Computed values

N on O's site near the interface of amorphous HfO2 on amorphous In3GaZn2O8, 6.4 Å into the amorphous In3GaZn2O8 from interface 1 / HSE06 (remark: one site in one model; a metastable level; the glass itself may hold the carrier; includes a wider rearrangement of the stack; its depth differs with its charge; this method missed its lab check) / +4/+3 CTL referenced to the VBM of amorphous In₃GaZn₂O₈ 1.54 eV
clean Mo(100) + 7.6 N/nm², recoil ejection of Mo from the surface, 0 K, 0.79 nm² cell, one trajectory: Mo kicked outward along the normal with 7.991 eV, 9 Mo-Mo and 4 Mo-N bonds to the surface, 0.35 Å below the topmost atom / r2SCAN molecular dynamics / perpendicular kinetic energy E⊥ of Mo at 14.45 fs 6.96 eV / perpendicular kinetic energy E⊥ of Mo at 26.89 fs 5.83 eV / perpendicular kinetic energy E⊥ of Mo at 43.38 fs 4.08 eV / perpendicular kinetic energy E⊥ of Mo at 63.03 fs 2.44 eV / perpendicular kinetic energy E⊥ of Mo at 88.29 fs 1.58 eV / perpendicular kinetic energy E⊥ of Mo at 119.17 fs 1.08 eV
intermetallic OsAl (Pm3̄m), Be diffusing by the vacancy mechanism, substitutional on the Al site, paired with V_Al / optB86b-vdW on r2SCAN geometries (remark: the same calculation in r2SCAN missed its lab check; an upper bound) / diffusion activation energy at constant vacancy concentration 3.34 eV
4H-CSi, pair made of a Si-on-C antisite defect and a Ti dopant on a Si site, global-minimum configuration found for each charge state / HSE06 (remark: not checked against measurements) / variation in defect formation energy with Fermi level at the top of the valence band, charge state -1, isotropic volume change of -1.5% 438 meV / variation in defect formation energy with Fermi level at the top of the valence band, charge state -1, isotropic volume change of +1.5% -430 meV / strain-induced shift in formation energy under -2% in-plane biaxial strain on (001), q = -1, EF = E_VBM 1225 meV / strain-induced shift in formation energy under +2% in-plane biaxial strain on (001), q = -1, EF = E_VBM -1372 meV / change in defect formation energy at -1% strain under uniaxial stress along [100] for charge state -1, most favorable orientation, Fermi level at the VBM 171 meV / change in defect formation energy at +1% strain under uniaxial stress along [100] for charge state -1, most favorable orientation, Fermi level at the VBM -309 meV
TaN (P-62m), dissolved Mn, rich limits set by the pure elements or spontaneous vacancies, ignoring other compounds / optB86b-vdW on r2SCAN geometries (remark: not checked against measurements; may not be converged with the cell's size; this route is in doubt) / equilibrium activation energy for diffusion by the interstitial mechanism, relative to its most stable site (Ta-rich limit) 5.90 eV / equilibrium activation energy for diffusion by the interstitial mechanism, relative to its most stable site (N-rich limit) 8.58 eV
monoclinic O₂Zr, pair made of a Hf dopant on a Zr site and a Si dopant on a Zr site, charge 0, atom: O with 1 Si at 1.64 Å, 1 Zr at 2.19 Å and 1 Hf at 2.21 Å, 1.6 Å from the defect / PBEsol ΔSCF on r2SCAN geometries (remark: such values missed their lab check) / O 1s binding energy shift with respect to the corresponding site in the pristine bulk 1.03 eV / O 1s core-level shift with respect to the site-averaged pristine bulk value 0.80 eV
CH₃/Ir(211) with 1.6 acac nm⁻² preadsorbed, 1.82 nm² cell, acac: acetylacetonate / rev-vdW-DF2 (remark: the layer has a lower arrangement that the search missed; the search may have missed a lower arrangement of the layer) / closest C(ads)–Ir(surf) contact 2.08 Å / C–H bond distance in the adsorbate 1.10 Å
clean anatase TiO₂(101), reaction Ti* + 4 CF3COOH(g) → Ti vacancy holding 4 H + Ti(CF3COO)4(g) at a top Ti atom (originally bonded to 5 O), in-plane supercell area: 1.55 nm2 / ωB97M-V//r2SCAN+rVV10 (remark: r2SCAN+rVV10 missed its lab check on which materials etch; the last uptake includes an O atom's return to its site) / ΔE_rxn per atom removed (overall reaction) -0.50 eV
zinc-blende BP (F-43m), interstitial K / r2SCAN / Q_Bader(K), q = +1 0.61 e
CH₃OH* on Rh(100) / detailed balance with unit sticking on rev-vdW-DF2 (remark: this method missed its lab check on binding energies) / log10 of the thermal desorption rate constant k_des in s⁻¹ at 200 °C 9.3 / log10 of the thermal desorption rate constant k_des in s⁻¹ at 300 °C 10.3 / log10 of the thermal desorption rate constant k_des in s⁻¹ at 400 °C 11.0
clean ruthenium (0001) surface, ordered monolayer of the phosphonic acid C12H27O3P (R-PO(OH)2 → RPO3H* + ½ H2, R = dodecyl), packing density 3.97 molecules/nm², 1 per supercell / BEEF-vdW on rev-vdW-DF2 geometries (remark: this kind of calculation missed its lab check; such changes were mostly too negative) / work function difference (coated minus uncoated) -2.38 eV
substitutional F at the O site in amorphous InGaZnO₄ quenched at 3 K/ps, oxygen position formerly bound to gallium (1.82 Å), zinc (1.91 Å) and indium (2.07 Å) / HISS (remark: a learned potential made the glass; not checked against measurements; one site in one model) / Fermi level, counted upwards from the conduction band minimum, at which the ion takes two electrons and parts into a neutral O vacancy and a distant ion (charge +1) 0.33 eV